DFT results

trigonal ZnMgAsF (space group P3m1)
functional: PBE+D3(BJ)-ATM
remark: without LO-TO splitting
top optical phonon: 388 cm-1